First-principles data

According to LAK on r2SCAN geometries, an H atom (of a hydroxyl; nearest O at 0.978 and 2.00 Å; its O has Zn at 1.99 Å (which has 4 O), In at 2.18 Å (6 O), Zn at 2.31 Å (5 O)) at interstitial H (charge +1; as a hydroxyl; nearest metals Zn at 2.3 Å, In at 2.5 Å, Zn at 2.6 Å, Ga at 2.6 Å and Zn at 2.8 Å) in InGaZnO4 in the amorphous phase (remark: such values missed their lab check, which had only other elements; a learned potential made the glass) has a ²H C_Q of 0.253 MHz and an electric-field-gradient (EFG) asymmetry η of 0.06.